First-principles data

Q: What does r²SCAN+rVV10 give for KSbCl4 (C2/c)?
A: The calculated direct band gap is 2.97 eV and the calculated electronic band gap E_g with SOC included is 2.93 eV.

Q: What does HSE06 give for C₂₀H₁₃Br₂P (P1̄)?
A: The calculated direct band gap is 3.79 eV and the calculated electronic band gap E_g with SOC included is 3.75 eV.

Q: What does HSE06 give for C₁₆H₈Cl₂Cu₂N₄O₂ (P1̄)?
A: The calculated direct band gap is 1.02 eV and the calculated electronic band gap E_g with SOC included is 0.80 eV.

Q: What does HSE06 give for C8H9BO5 (P-1)?
A: The calculated direct band gap is 4.29 eV and the calculated electronic band gap E_g with SOC included is 4.25 eV.

Task: estimate the HSE06 result for O₇P₄Se (P1̄).
Answer: calculated direct band gap 4.68 eV and calculated electronic band gap E_g with SOC included 4.54 eV

Task: estimate the HSE06 result for Rb3Cu2MgBr9 (P-3m1).
Answer: calculated direct band gap 0.17 eV

Q: What does HSE06 give for CH₄NaO₇P₂Sm (P2₁/c) (remark: 4f levels left out)?
A: The calculated direct band gap is 7.27 eV.

Task: estimate the GW (G₀W₀@r²SCAN) result for manganosite (MnO).
Answer: calculated direct band gap 3.25 eV, calculated electronic band gap E_g with SOC included 2.76 eV, renormalisation factor Z at the valence-band maximum 0.73 and quasiparticle weight at the conduction band minimum 0.80
In experiments on it, the band gap is 3.7 eV.